DFT results

According to r2SCAN, a (111) slab of cubic Co3Ga [Fm-3m] (terminated by a half layer of Ga over Co) has a site-projected magnetic moment of the outermost Co atoms of 1.82 Bohr magnetons. According to r2SCAN, a (10-10) slab of C14 NbCo2 [P6_3/mmc] (terminated by Nb2Co over 2 Co) has a site-projected magnetic moment of the outermost Co atoms of 1.93 Bohr magnetons and a site-projected magnetic moment of the outermost Nb atoms of 0.04 Bohr magnetons. At the r2SCAN level, a (0001) slab of hexagonal PuH3 [P6_3/mmc] (terminated by H over PuH) shows a site-projected magnetic moment of the outermost Pu atoms of 4.14 Bohr magnetons. At the r²SCAN+U level, a (11-1) slab of monoclinic RbMnF4·H2O [C2/c] (terminated by H over Rb) shows a site-projected magnetic moment of the outermost Mn atoms of 3.24 Bohr magnetons.